{"formula": "Ra2CaF6", "sg": "P-3", "xc": "r2SCAN+rVV10", "net magnetic moment μ [Bohr magnetons per atom]": 0.0}
{"formula": "NaTl2YCl6", "sg": "I4/m, no. 87", "xc": "r²SCAN", "net magnetic moment μ [Bohr magnetons per atom]": 0.0}
{"formula": "KTl3O2F4", "sg": "P21/m, no. 11", "xc": "GGA-PBE", "net magnetic moment μ [Bohr magnetons per atom]": 0.0}
{"formula": "BaSr3ZnF10", "sg": "I4mm", "xc": "r²SCAN", "net magnetic moment μ [Bohr magnetons per atom]": 0.0}
{"formula": "LiPtBi", "sg": "P4/nmm, no. 129", "xc": "r2SCAN+rVV10", "net magnetic moment μ [Bohr magnetons per atom]": 0.0}
{"formula": "Cu5Ga", "sg": "C2/m, no. 12", "xc": "r²SCAN", "net magnetic moment μ [Bohr magnetons per atom]": 0.0}
{"formula": "NaNbB2O6", "sg": "P21, no. 4", "xc": "r²SCAN", "net magnetic moment μ [Bohr magnetons per atom]": 0.0}
{"formula": "Ca(OH)2", "sg": "Pnma, no. 62", "xc": "r2SCAN+rVV10", "net magnetic moment μ [Bohr magnetons per atom]": 0.0}
{"formula": "MgRhCu4", "sg": "Cmmm, no. 65", "xc": "r²SCAN", "net magnetic moment μ [Bohr magnetons per atom]": 0.0}
{"formula": "ZrNi2", "sg": "Fd-3m", "xc": "r²SCAN", "net magnetic moment μ [Bohr magnetons per atom]": 0.0}
{"formula": "BaLa2Al2Si2", "sg": "Immm", "xc": "r²SCAN", "net magnetic moment μ [Bohr magnetons per atom]": 0.1}
{"formula": "ScMg2Al20", "sg": "Cmmm", "xc": "r²SCAN", "net magnetic moment μ [Bohr magnetons per atom]": 0.0}
{"formula": "Rb3BN2", "sg": "I4/mmm, no. 139", "xc": "r2SCAN+rVV10", "net magnetic moment μ [Bohr magnetons per atom]": 0.0}
{"formula": "TiOBr2", "sg": "C2/m, no. 12", "xc": "r2SCAN+rVV10", "net magnetic moment μ [Bohr magnetons per atom]": 0.0}
{"formula": "LiY2Ru", "sg": "Fm-3m, no. 225", "xc": "r2SCAN+rVV10", "net magnetic moment μ [Bohr magnetons per atom]": 0.0}
{"formula": "LaCd3P3", "sg": "Pnma, no. 62", "xc": "r²SCAN", "net magnetic moment μ [Bohr magnetons per atom]": 0.0}
{"formula": "Mg2RhAu", "sg": "P4/mmm, no. 123", "xc": "DFT-LDA", "net magnetic moment μ [Bohr magnetons per atom]": 0.0}
{"formula": "Rh3PbB", "sg": "Pm-3m, no. 221", "xc": "r²SCAN", "net magnetic moment μ [Bohr magnetons per atom]": 0.0}
{"formula": "vacancy-ordered double perovskite Cs2SnBr6", "sg": "Fm-3m", "xc": "rev-vdW-DF2", "net magnetic moment μ [Bohr magnetons per atom]": 0.0}
{"formula": "FeSbS", "sg": "P21/c", "xc": "r2SCAN+rVV10", "net magnetic moment μ [Bohr magnetons per atom]": 0.0}
{"formula": "LuAsSe", "sg": "P4/nmm, no. 129", "xc": "r2SCAN+rVV10", "net magnetic moment μ [Bohr magnetons per atom]": 0.0}
{"formula": "Ni2RhZn2", "sg": "C2/m, no. 12", "xc": "r²SCAN", "net magnetic moment μ [Bohr magnetons per atom]": 0.0}
{"formula": "ScNi3Ru3P4", "sg": "P-6, no. 174", "xc": "r²SCAN", "net magnetic moment μ [Bohr magnetons per atom]": 0.0}
{"formula": "AlO(OH)", "sg": "Pmn21, no. 31", "xc": "r²SCAN", "net magnetic moment μ [Bohr magnetons per atom]": 0.0}